{"formula": "Zr2As5", "sg": "Cmcm", "xc": "r²SCAN+rVV10", "Fermi-level DOS projected onto Zr 4d orbitals (per eV per Zr atom)": 0.40, "Fermi-level DOS projected onto As 4s orbitals (per eV per As atom)": 0.036, "Fermi-level DOS projected onto As 4p orbitals (per eV per As atom)": 0.29}
{"formula": "V₂AlSb₃", "sg": "P-4m2", "xc": "r2SCAN", "Fermi-level DOS projected onto V 3d orbitals (per eV per V atom)": 0.51, "Fermi-level DOS projected onto Al 3p orbitals (per eV per Al atom)": 0.045, "Fermi-level DOS projected onto Sb 5s orbitals (per eV per Sb atom)": 0.003, "Fermi-level DOS projected onto Sb 5p orbitals (per eV per Sb atom)": 0.056}
{"formula": "HfPt₂Zn", "sg": "I4/mmm", "xc": "r2SCAN", "Fermi-level DOS projected onto Hf 5d orbitals (per eV per Hf atom)": 0.12, "Fermi-level DOS projected onto Pt 5d orbitals (per eV per Pt atom)": 0.042, "Fermi-level DOS projected onto Zn 3d orbitals (per eV per Zn atom)": 0.002}
{"formula": "Sc2MgZnGa2", "sg": "P-6m2", "xc": "r2SCAN", "Fermi-level DOS projected onto Sc 3d orbitals (per eV per Sc atom)": 1.27, "Fermi-level DOS projected onto Zn 3d orbitals (per eV per Zn atom)": 0.025, "Fermi-level DOS projected onto Ga 4s orbitals (per eV per Ga atom)": 0.008, "Fermi-level DOS projected onto Ga 4p orbitals (per eV per Ga atom)": 0.44}
{"formula": "Y₃Cu₄Ge₂Si₂", "sg": "Immm", "xc": "r2SCAN", "Fermi-level DOS projected onto Y 4d orbitals (per eV per Y atom)": 0.33, "Fermi-level DOS projected onto Cu 3d orbitals (per eV per Cu atom)": 0.083, "Fermi-level DOS projected onto Ge 4s orbitals (per eV per Ge atom)": 0.015, "Fermi-level DOS projected onto Ge 4p orbitals (per eV per Ge atom)": 0.25, "Fermi-level DOS projected onto Si 3p orbitals (per eV per Si atom)": 0.10}
{"formula": "LaIrZn", "sg": "Pnma", "xc": "r2SCAN", "Fermi-level DOS projected onto La 5d orbitals (per eV per La atom)": 0.62, "Fermi-level DOS projected onto La 4f orbitals (per eV per La atom)": 0.081, "Fermi-level DOS projected onto Ir 5d orbitals (per eV per Ir atom)": 0.30, "Fermi-level DOS projected onto Zn 3d orbitals (per eV per Zn atom)": 0.009}
{"formula": "CaRhBi", "sg": "Pnma", "xc": "r2SCAN", "Fermi-level DOS projected onto Ca 3d orbitals (per eV per Ca atom)": 0.26, "Fermi-level DOS projected onto Rh 4d orbitals (per eV per Rh atom)": 0.63, "Fermi-level DOS projected onto Bi 6s orbitals (per eV per Bi atom)": 0.039, "Fermi-level DOS projected onto Bi 6p orbitals (per eV per Bi atom)": 0.46}
{"formula": "Hf₅Sn₃Ge", "sg": "P6₃/mcm", "xc": "r2SCAN", "Fermi-level DOS projected onto Hf 5d orbitals (per eV per Hf atom)": 0.59, "Fermi-level DOS projected onto Sn 5s orbitals (per eV per Sn atom)": 0.010, "Fermi-level DOS projected onto Sn 5p orbitals (per eV per Sn atom)": 0.098, "Fermi-level DOS projected onto Ge 4s orbitals (per eV per Ge atom)": 0.008, "Fermi-level DOS projected onto Ge 4p orbitals (per eV per Ge atom)": 0.19}
{"formula": "ScBe₁₃", "sg": "Fm-3c", "xc": "r2SCAN", "Fermi-level DOS projected onto Sc 3d orbitals (per eV per Sc atom)": 0.78}
{"formula": "Pt₂Cu₃Zn", "sg": "Cmmm", "xc": "r2SCAN", "Fermi-level DOS projected onto Pt 5d orbitals (per eV per Pt atom)": 0.29, "Fermi-level DOS projected onto Cu 3d orbitals (per eV per Cu atom)": 0.14, "Fermi-level DOS projected onto Zn 3d orbitals (per eV per Zn atom)": 0.005}
{"formula": "La₂Ni₅Zn₅", "sg": "Pmmm", "xc": "r2SCAN", "Fermi-level DOS projected onto La 5d orbitals (per eV per La atom)": 1.04, "Fermi-level DOS projected onto La 4f orbitals (per eV per La atom)": 0.083, "Fermi-level DOS projected onto Ni 3d orbitals (per eV per Ni atom)": 0.58, "Fermi-level DOS projected onto Zn 3d orbitals (per eV per Zn atom)": 0.016}
{"formula": "BaAgGa2", "sg": "R-3m", "xc": "r2SCAN", "Fermi-level DOS projected onto Ba 5d orbitals (per eV per Ba atom)": 0.75, "Fermi-level DOS projected onto Ag 4d orbitals (per eV per Ag atom)": 0.089, "Fermi-level DOS projected onto Ga 4s orbitals (per eV per Ga atom)": 0.066, "Fermi-level DOS projected onto Ga 4p orbitals (per eV per Ga atom)": 0.75}